## a-InGaZnO4 with OH coverage of 6.9 nm⁻², Si atom (in Cl2Si; bonded to 2 Cl, and to 2 O of the surface) of the adsorbed product of the step O-H* + O-SiCl3* → (O)2SiCl2* + HCl (earlier: SiCl4 binds at O-H and loses Cl as HCl), coverage 0.86 per nm²
HSE06 ΔSCF on r²SCAN+rVV10 geometries results
remark: its lab check passed, but had no case like this; one small patch, and a learned potential made the glass; the surface is metastable, as it has a lower form; the product may have lower forms
core-level Si 2p3/2 binding energy (from the vacuum level of the adsorbate-free surface, calibrated to one measured line): 107.55 eV

## bare β-Si3N4(0001), Si atom (in C6H18N3Si; bonded to H and 3 N, and to N of the surface) of reacted SiH(NMe2)3 (split into C6H18N3Si (on N and Si) and H (on N)), coverage 0.67 per nm²
r²SCAN ΔSCF on r²SCAN+rVV10 geometries results
remark: its lab check passed, but had no case like this; the surface is metastable, as it has a lower form; other products may be lower
core-level Si 2p3/2 binding energy (from the vacuum level of the adsorbate-free surface, calibrated to one measured line): 107.41 eV
core-level Si 2p3/2 binding-energy shift (relative to the substrate's own line): 0.60 eV
initial-state part of the Si 2p3/2 shift (relative to the substrate's own line): 0.62 eV
final-state (screening) part of the Si 2p3/2 shift (relative to the substrate's own line): -0.02 eV